Sc₃Fe₃Si₂B [P-62m]; DFT (r2SCAN); magnetic moment 0.00 μB per atom
LiNbO3-type NiTiO₃; r2SCAN+U; shear modulus 85 GPa; Young's modulus 223 GPa
MnCoGa [P-3m1], (11-20) face; DFT (r2SCAN); surface energy 1.76 J/m²
Cs2SrSnI6 [Pmn21]; DFT (r2SCAN); volume 49.7 Å³ per atom